Simulation summary

Within vdW-DF-cx, scandium niobium vanadium boride (ScNb$_2$VB$_4$) [P1, #1] (P1 configuration, 50% heteroatomic pairs) (remark: doubtful: it includes the strain energy of another functional's geometry) is found to have a formation energy from the elements of -0.72 eV atom⁻¹.

ZrTaWSi6 [P2] was studied in r2SCAN, where its formation energy from the elements equals -0.39 eV atom⁻¹.